Calculated properties

amorphous Al2O3 with 7.2 OH per nm², intact adsorbed HfBr4, coverage 0.90 per nm²
functional: r2SCAN on r2SCAN+rVV10 geometries
remark: one small patch, and a learned potential made the glass; the surface is metastable, as it has a lower form; a bond of the surface opens
shift of the vacuum level by the adsorbate (relative to the adsorbate-free surface): 1.58 eV